1. amorphous InGaZnO4 of low density (5.53 g/cm³), O atom (bonded to 1 Ga and 2 Zn at 1.82 to 1.90 Å), defect-free, quenched sample 6: HSE06 on r²SCAN geometries (remark: such values missed their lab check; a learned potential made the glass) ¹⁷O QCC (C_Q) 4.30 MHz